Simulation summary

1. ordered CdS0.125Se0.875 (P3m1), neutral cadmium monovacancy (site 6 of 8), 48-atom supercell: r²SCAN average nearest-neighbor outward relaxation at the defect site -0.185 angstrom, maximum atomic displacement in the host lattice 0.262 angstrom
2. In3Ga2AlAs6 (Pm), neutral In vacancy (site 1 of 3), 24-atom cell: r²SCAN average nearest-neighbor outward relaxation at the defect site -0.249 angstrom, maximum atomic displacement in the host lattice 0.325 angstrom
3. Hf3Co (Cmcm), neutral cobalt monovacancy, 24-atom supercell: r²SCAN average nearest-neighbor outward relaxation at the defect site -0.039 angstrom, maximum atomic displacement in the host lattice 0.071 angstrom
4. Sr4Au2N (I4/mmm), neutral nitrogen monovacancy, 35-atom supercell: r²SCAN average nearest-neighbor outward relaxation at the defect site 0.180 angstrom, maximum atomic displacement in the host lattice 0.366 angstrom
5. AgMnO2 (C2/m), neutral oxygen monovacancy, 36-atom supercell: r²SCAN (remark: not the ground state) average nearest-neighbor outward relaxation at the defect site -0.122 angstrom, maximum atomic displacement in the host lattice 0.438 angstrom
6. Pd3Pt5Si2Ge6 (Pm), neutral antisite palladium on the platinum sublattice (next to 5 Ge, 2 Pd, 2 Pt and 1 Si), 32-atom supercell: r²SCAN average nearest-neighbor outward relaxation at the defect site -0.005 angstrom, maximum atomic displacement in the host lattice 0.034 angstrom
7. PbSnS2 (P-1), neutral Sn vacancy, 32-atom cell: r²SCAN average nearest-neighbor outward relaxation at the defect site 0.158 angstrom
8. CaAl2Si2 (P6_3/mmc), neutral silicon monovacancy, 30-atom supercell: r²SCAN average nearest-neighbor outward relaxation at the defect site -0.082 angstrom, maximum atomic displacement in the host lattice 0.149 angstrom
9. VNi2Al3 (P4/mmm), neutral aluminum monovacancy (14-fold site), 24-atom supercell: r²SCAN average nearest-neighbor outward relaxation at the defect site -0.019 angstrom, maximum atomic displacement in the host lattice 0.042 angstrom
10. KLa2TaO6 (C2/m), neutral potassium monovacancy, 40-atom supercell: r²SCAN average nearest-neighbor outward relaxation at the defect site 0.014 angstrom, maximum atomic displacement in the host lattice 0.416 angstrom
11. rhombohedral KNbO3 (R3m), neutral O vacancy, 35-atom cell: r²SCAN average nearest-neighbor outward relaxation at the defect site 0.241 angstrom, maximum atomic displacement in the host lattice 0.346 angstrom
12. Sr3Ta4O12 (Im-3), neutral strontium monovacancy, 38-atom supercell: r²SCAN average nearest-neighbor outward relaxation at the defect site 0.079 angstrom, maximum atomic displacement in the host lattice 0.166 angstrom
13. Ti4MoAl3 (P4/mmm), neutral titanium monovacancy, 32-atom supercell: r²SCAN (remark: doubtful: a label or description may not fit the structure that was computed) average nearest-neighbor outward relaxation at the defect site -0.045 angstrom
14. ordered AlP0.125As0.875 (R3), neutral aluminum monovacancy (site 2 of 4), 64-atom supercell: r²SCAN average nearest-neighbor outward relaxation at the defect site -0.149 angstrom, maximum atomic displacement in the host lattice 0.527 angstrom
15. YNb2Pd9 (I4/mmm), neutral palladium monovacancy (site 4 of 4), 24-atom supercell: r²SCAN average nearest-neighbor outward relaxation at the defect site -0.038 angstrom, maximum atomic displacement in the host lattice 0.135 angstrom
16. BaMgAu (P31m), neutral antisite magnesium on the barium sublattice, 27-atom supercell: r²SCAN average nearest-neighbor outward relaxation at the defect site -0.338 angstrom, maximum atomic displacement in the host lattice 0.522 angstrom
17. MgRh4Al3 (P4/mmm), neutral Mg vacancy, 32-atom cell: r²SCAN average nearest-neighbor outward relaxation at the defect site -0.040 angstrom, maximum atomic displacement in the host lattice 0.040 angstrom
18. Mg2Sc3Pd3 (P6_3/mcm), neutral antisite palladium on the magnesium sublattice, 32-atom supercell: r²SCAN average nearest-neighbor outward relaxation at the defect site 0.008 angstrom, maximum atomic displacement in the host lattice 0.115 angstrom
19. TiSi7C8 (Cm), neutral antisite carbon on the silicon sublattice (site 5 of 7), 64-atom supercell: HSE average nearest-neighbor outward relaxation at the defect site -0.222 angstrom, maximum atomic displacement in the host lattice 0.224 angstrom
20. InCr3VTe8 (R3m), neutral antisite chromium on the tellurium sublattice (next to 3 Cr and 1 In), 26-atom supercell: r²SCAN average nearest-neighbor outward relaxation at the defect site 0.128 angstrom, maximum atomic displacement in the host lattice 0.534 angstrom
21. ordered Ba0.75Sr0.25Au (Im-3m), neutral strontium monovacancy, 32-atom supercell: r²SCAN average nearest-neighbor outward relaxation at the defect site 0.257 angstrom, maximum atomic displacement in the host lattice 0.257 angstrom
22. MgScAu2 (Fm-3m), neutral antisite magnesium on the gold sublattice, 64-atom supercell: r²SCAN average nearest-neighbor outward relaxation at the defect site 0.088 angstrom, maximum atomic displacement in the host lattice 0.167 angstrom
23. MgIr2 (P6_3/mmc), neutral iridium monovacancy (6-fold site), 36-atom supercell: r²SCAN average nearest-neighbor outward relaxation at the defect site -0.011 angstrom, maximum atomic displacement in the host lattice 0.030 angstrom
24. Ag4SnBi (F-43m), neutral tin monovacancy, 24-atom supercell: r²SCAN average nearest-neighbor outward relaxation at the defect site -0.050 angstrom, maximum atomic displacement in the host lattice 0.698 angstrom